With r²SCAN, we obtain for 2H-CuO2Sc (P63/mmc, No. 194) a max. phonon frequency of 747 cm⁻¹, a highest longitudinal-optic mode frequency at the Brillouin zone centre of 747 cm⁻¹, a phonon band centre of 335 cm⁻¹, a Debye temperature from the mean phonon frequency of 642 K, a largest gap in the vibrational density of states (VDOS) of 48 cm⁻¹ and a zero-point energy correction of 62.3 meV per atom.
Calculations on O5ReSm2 (P4/n, No. 85) (at 300 K) with r²SCAN yield a third-order force as a percentage of the second-order force for classical thermal displacements of 15, a four-phonon scattering as a percentage of all scattering of heat-carrying phonons of 5 and a percentage contribution of tunneling to thermal conductivity of 10.
With r²SCAN, we obtain for ordered Hf0.5Zr0.5O2 (I41md, No. 109) a spontaneous polarization of 0.0 μC/cm², an upper-bound estimate of the polarization reversal barrier Eb of 31.3 meV per atom, a polar double-well depth (upper bound) of 31.3 meV per atom and a total-energy difference E(nonpolar reference) − E(polar) of 31.3 meV per atom.
Calculations on Bi2MgO6Sn (R3, No. 146) with r²SCAN (remark: signs depend on the cell's orientation) yield an ionic contribution to the electro-optic coefficient r51 of 10.3 pm/V, an ionic contribution to the electro-optic coefficient r13 of 9.49 pm/V, an ionic contribution to the electro-optic coefficient r33 of 9.12 pm/V, an ionic contribution to the electro-optic coefficient r22 of 5.07 pm/V, an ionic contribution to the electro-optic coefficient r11 of 2.70 pm/V and an ionic contribution to the electro-optic coefficient r41 of 2.23 pm/V.